Crystal	Symmetry	Case	Functional	Remark	Result
trigonal HfDyN2I	No. 156	-	r2SCAN with independent particles and G0W0's gap, where absorption reaches 1 per μm	by direct transitions alone, 0.94 eV above the indirect gap	photon energy at which the absorption coefficient reaches 1 μm⁻¹ 3.59 eV
SrHg3Ti4O12	R-3	gap: HSE06, wavelength: 450, thickness: 500	r2SCAN with independent particles and HSE06's gap, where absorption reaches 1 per μm	-	photon energy at which the absorption coefficient reaches 1 μm⁻¹ 3.67 eV
rhombohedral Au3Pt9Zr9Y3Sb14As2	No. 146	-	r2SCAN with independent particles and HSE06's gap, where absorption reaches 1 per μm	by direct transitions alone, 0.20 eV above the indirect gap	photon energy at which the absorption coefficient reaches 1 μm⁻¹ 1.26 eV
monoclinic Sn27O52	No. 10	gap: G0W0, wavelength: 589, thickness: 500	r2SCAN with independent particles and G0W0's gap, where absorption reaches 1 per μm	by direct transitions alone, 1.94 eV above the indirect gap	photon energy at which the absorption coefficient reaches 1 μm⁻¹ 3.88 eV
orthorhombic gallium(II) selenide	No. 58	-	r2SCAN with independent particles and HSE06's gap, where absorption reaches 1 per μm	by direct transitions alone, 0.47 eV above the indirect gap	photon energy at which the absorption coefficient reaches 1 μm⁻¹ 2.20 eV
monoclinic mercurous molybdate	No. 13	-	r2SCAN with independent particles and HSE06's gap, where absorption reaches 1 per μm	by direct transitions alone, 0.35 eV above the indirect gap	photon energy at which the absorption coefficient reaches 1 μm⁻¹ 4.02 eV
GaAsHBr	P3m1	-	r2SCAN with independent particles and HSE06's gap, where absorption reaches 1 per μm	-	photon energy at which the absorption coefficient reaches 1 μm⁻¹ 2.06 eV
layered lithium niobite	-	gap: G0W0, wavelength: 1550, thickness: 500	r2SCAN with independent particles and G0W0's gap, where absorption reaches 1 per μm	-	photon energy at which the absorption coefficient reaches 1 μm⁻¹ 2.44 eV
monoclinic lanthanum nickel manganite	No. 14	gap: own, wavelength: 413, thickness: 200	r2SCAN+U with independent particles and r2SCAN+U's gap, where absorption reaches 1 per μm	by direct transitions alone, 0.59 eV above the indirect gap	photon energy at which the absorption coefficient reaches 1 μm⁻¹ 2.38 eV
tetragonal Ti2DyLaO5S2	No. 107	gap: HSE06, wavelength: 589, thickness: 500	r2SCAN with independent particles and HSE06's gap, where absorption reaches 1 per μm	0.91 eV above the gap	photon energy at which the absorption coefficient reaches 1 μm⁻¹ 2.79 eV
orthorhombic Lu2Pb6O9	No. 66	-	r2SCAN with independent particles and HSE06's gap, where absorption reaches 1 per μm	by direct transitions alone, 0.17 eV above the indirect gap	photon energy at which the absorption coefficient reaches 1 μm⁻¹ 2.88 eV
cubic MnMg6S8	No. 225	-	an independent-particle absorption spectrum (r2SCAN, shifted to HSE06's gap)	by direct transitions alone, 0.47 eV above the indirect gap	photon energy at which the absorption coefficient reaches 1 μm⁻¹ 1.81 eV
monoclinic Al3GaTe6	No. 6	gap: HSE06, wavelength: 589, thickness: 500	r2SCAN with independent particles and HSE06's gap, where absorption reaches 1 per μm	by direct transitions alone, 0.32 eV above the indirect gap	photon energy at which the absorption coefficient reaches 1 μm⁻¹ 1.64 eV
Ge4S5	Cmcm	-	r2SCAN+D4 with independent particles and HSE06's gap, where absorption reaches 1 per μm	by direct transitions alone, 0.03 eV above the indirect gap	photon energy at which the absorption coefficient reaches 1 μm⁻¹ 1.84 eV
rutile TiO2	P42/mnm	-	r2SCAN with independent particles and HSE06's gap, where absorption reaches 1 per μm	0.51 eV above the gap	photon energy at which the absorption coefficient reaches 1 μm⁻¹ 3.89 eV
titanite (calcium titanium silicate)	No. 15	-	r2SCAN with independent particles and HSE06's gap, where absorption reaches 1 per μm	by direct transitions alone, 0.12 eV above the indirect gap	photon energy at which the absorption coefficient reaches 1 μm⁻¹ 4.86 eV
RbNbO3	P4mm	-	r2SCAN with independent particles and HSE06's gap, where absorption reaches 1 per μm	by direct transitions alone, 0.88 eV above the indirect gap	photon energy at which the absorption coefficient reaches 1 μm⁻¹ 3.74 eV
LiMg4Au3Al4O12	C2/m	-	r2SCAN with independent particles and HSE06's gap, where absorption reaches 1 per μm	by direct transitions alone, 0.85 eV above the indirect gap	photon energy at which the absorption coefficient reaches 1 μm⁻¹ 3.09 eV
Be2Si6H11	P-1	-	r2SCAN with independent particles and HSE06's gap, where absorption reaches 1 per μm	by direct transitions alone, 0.33 eV above the indirect gap	photon energy at which the absorption coefficient reaches 1 μm⁻¹ 3.42 eV
monoclinic Zr3YKCs8Sb4As4	No. 5	-	an independent-particle absorption spectrum (r2SCAN, shifted to HSE06's gap)	-	photon energy at which the absorption coefficient reaches 1 μm⁻¹ 1.33 eV; Δn(ω→0) in the IPA 0.533; difference in optical absorption threshold between polarizations 0.50 eV; n(0) (IPA) 2.55; electronic contribution to the relative permittivity at the independent-particle level 6.52; maximum theoretical power conversion efficiency (PCE) of a solar absorber layer 100 nm thick 22.6 %
triclinic Hf4Rb4Ge3O16	No. 1	gap: HSE06, wavelength: 420, thickness: 500	r2SCAN with independent particles and HSE06's gap, where absorption reaches 1 per μm	-	photon energy at which the absorption coefficient reaches 1 μm⁻¹ 4.72 eV
monoclinic copper(II) oxide	-	-	r2SCAN+U with independent particles and r2SCAN+U's gap, where absorption reaches 1 per μm	by direct transitions alone, 0.86 eV above the indirect gap	photon energy at which the absorption coefficient reaches 1 μm⁻¹ 1.76 eV
trigonal Ga8In4Zn2Li6Se12S5	No. 164	-	r2SCAN with independent particles and HSE06's gap, where absorption reaches 1 per μm	0.50 eV above the gap	photon energy at which the absorption coefficient reaches 1 μm⁻¹ 1.77 eV
chalcopyrite AgInSe2	I-42d	gap: HSE06, wavelength: 1550, thickness: 500	r2SCAN+rVV10 with independent particles and HSE06's gap, where absorption reaches 1 per μm	-	photon energy at which the absorption coefficient reaches 1 μm⁻¹ 1.03 eV